Computed values

Cl⁻ + LuO dissociation channel of isolated LuOCl⁻; ωB97M-V//ωB97X-D3(BJ) (remark: not checked against measurements); 0 K dissociation energy 2.60 eV
gas-phase dissociation MoCp2Br⁻ → MoCpBr⁻ + Cp; ωB97M-V//ωB97X-D3(BJ) (remark: not checked against measurements); 0 K dissociation energy 3.80 eV
gas-phase dissociation 1-C4F8⁻ → CF3CF2CFCF⁻ + F, parent molecule: octafluoro-1-butene; ωB97M-V//ωB97X-D3(BJ) (remark: not checked against measurements); 0 K dissociation energy 2.86 eV
the gas-phase dissociation Hthd⁻ → thd + H⁻, parent molecule: 2,2,6,6-tetramethyl-3,5-heptanedione (enol), thd: the neutral radical of the 2,2,6,6-tetramethyl-3,5-heptanedionato ligand; ωB97M-V//ωB97X-D3(BJ) (remark: not checked against measurements; more diffuse functions might bind the anion more; the ion is at best metastable; a dipole-bound anion wouldn't show in this basis); 0 K dissociation energy 3.40 eV
gas-phase dissociation MoPhF5⁺ (rearranged) → MoPhF4⁺ (rearranged) + F; ωB97M-V//ωB97X-D3(BJ) (remark: not checked against measurements; a ground state's spin is unsure); 0 K dissociation energy 3.57 eV
gas-phase fragmentation [SrH2]⁺ (rearranged structure) → [SrH]⁺ + H; ωB97M-V//ωB97X-D3(BJ) (remark: not checked against measurements); 0 K dissociation energy 2.18 eV
the gas-phase dissociation SiCl(OH)3⁺ → Si(OH)3⁺ + Cl; ωB97M-V//ωB97X-D3(BJ) (remark: not checked against measurements); 0 K dissociation energy 0.77 eV
IrO2(OH)⁻(g) → IrO2(g) + OH⁻(g); ωB97M-V//ωB97X-D3(BJ) (remark: not checked against measurements); 0 K dissociation energy 4.09 eV